r2SCAN, for the best-conducting or the mean polarisation predicts that Pr₂SbO₂ in I4/mmm has an energy of the lowest plasmon for the best-conducting or the mean polarisation of 2.09 eV.
r2SCAN, for the best-conducting or the mean polarisation gives Mg₂PdIn₂ in I4/mmm an energy of the lowest plasmon for the best-conducting or the mean polarisation of 11.22 eV.
r2SCAN+rVV10, for the best-conducting or the mean polarisation gives YSi₃ in I4/mmm an energy of the lowest plasmon for the best-conducting or the mean polarisation of 16.68 eV.
r2SCAN, for the best-conducting or the mean polarisation predicts that TaPd₅ in Cmmm (remark: above a zero of ε1 at 0.66 eV that is too damped to count) has an energy of the lowest plasmon for the best-conducting or the mean polarisation of 9.09 eV.
r2SCAN, for the best-conducting or the mean polarisation gives Ni₂ZnSi₂ in P-3m1 (remark: above a zero of ε1 at 1.24 eV that is too damped to count) an energy of the lowest plasmon for the best-conducting or the mean polarisation of 18.80 eV.
r2SCAN+rVV10, for the best-conducting or the mean polarisation gives SrNi₂Sn₂ in P4/nmm (remark: above a zero of ε1 at 3.20 eV that is too damped to count) an energy of the lowest plasmon for the best-conducting or the mean polarisation of 12.70 eV.
r2SCAN, for the best-conducting or the mean polarisation predicts that Pt2Si in I4/mmm (remark: above a zero of ε1 at 3.58 eV that is too damped to count) has an energy of the lowest plasmon for the best-conducting or the mean polarisation of 22.34 eV.
r2SCAN, for the best-conducting or the mean polarisation gives Zr₂Te₃ in R-3 (remark: above a zero of ε1 at 0.81 eV that is too damped to count) an energy of the lowest plasmon for the best-conducting or the mean polarisation of 17.12 eV.
r2SCAN, for the best-conducting or the mean polarisation gives Nb₄CrSi₃ in I4/mcm (remark: above a zero of ε1 at 0.31 eV that is too damped to count) an energy of the lowest plasmon for the best-conducting or the mean polarisation of 20.23 eV.
r2SCAN, for the best-conducting or the mean polarisation gives Y₃AlN₂ in P6₃/mmc (remark: above a zero of ε1 at 2.47 eV that is too damped to count) an energy of the lowest plasmon for the best-conducting or the mean polarisation of 13.00 eV.
r2SCAN, for the best-conducting or the mean polarisation gives Nb4AlC2 in P63/mmc (wavelength: 633, thickness: 10) (remark: above a zero of ε1 at 0.92 eV that is too damped to count) an energy of the lowest plasmon for the best-conducting or the mean polarisation of 18.71 eV.
r2SCAN, for the best-conducting or the mean polarisation predicts that Sc₄TiN₅ in I4/mmm has an energy of the lowest plasmon for the best-conducting or the mean polarisation of 1.30 eV.
r2SCAN+rVV10, for the best-conducting or the mean polarisation gives α-titanium aluminum carbide 312 (remark: above a zero of ε1 at 1.08 eV that is too damped to count) an energy of the lowest plasmon for the best-conducting or the mean polarisation of 16.56 eV.
PBEsol, for the best-conducting or the mean polarisation gives Sc₂Sn₅ in Pmmn (wavelength: 633, thickness: 10) an energy of the lowest plasmon for the best-conducting or the mean polarisation of 13.89 eV.
r2SCAN+rVV10, for the best-conducting or the mean polarisation gives In4AsSe3 in I4/mmm an energy of the lowest plasmon for the best-conducting or the mean polarisation of 1.83 eV.
r2SCAN, for the best-conducting or the mean polarisation predicts that trimolybdenum silicide in P4₂/nbc (remark: above a zero of ε1 at 2.64 eV that is too damped to count) has an energy of the lowest plasmon for the best-conducting or the mean polarisation of 23.13 eV.
r2SCAN, for the best-conducting or the mean polarisation predicts that La3Ta2N6 in I4/mmm has an energy of the lowest plasmon for the best-conducting or the mean polarisation of 1.20 eV.
r2SCAN, for the best-conducting or the mean polarisation gives Ca₂Pd₂Bi in Immm (remark: above a zero of ε1 at 1.46 eV that is too damped to count) an energy of the lowest plasmon for the best-conducting or the mean polarisation of 10.88 eV.
r2SCAN+rVV10, for the best-conducting or the mean polarisation gives ZrTi2Bi in Cmcm (remark: above a zero of ε1 at 0.83 eV that is too damped to count) an energy of the lowest plasmon for the best-conducting or the mean polarisation of 16.65 eV.
r2SCAN, for the best-conducting or the mean polarisation predicts that Y3Hf2N4 in P-3m1 (remark: above a zero of ε1 at 0.37 eV that is too damped to count) has an energy of the lowest plasmon for the best-conducting or the mean polarisation of 14.22 eV.
r2SCAN, for the best-conducting or the mean polarisation gives Y₄Pd₃Ga₁₆ in P4/mmm (remark: above a zero of ε1 at 0.73 eV that is too damped to count) an energy of the lowest plasmon for the best-conducting or the mean polarisation of 14.18 eV.
r2SCAN, for the best-conducting or the mean polarisation gives Nb₈RhSi₂Sb₄ in I-42m (remark: above a zero of ε1 at 0.63 eV that is too damped to count) an energy of the lowest plasmon for the best-conducting or the mean polarisation of 19.68 eV.
r2SCAN+rVV10, for the best-conducting or the mean polarisation predicts that Zr₃ZnN in Cmcm (remark: above a zero of ε1 at 1.37 eV that is too damped to count) has an energy of the lowest plasmon for the best-conducting or the mean polarisation of 15.79 eV.
r2SCAN, for the best-conducting or the mean polarisation predicts that Ho3SnTe2 in Immm (remark: above a zero of ε1 at 1.06 eV that is too damped to count) has an energy of the lowest plasmon for the best-conducting or the mean polarisation of 15.82 eV.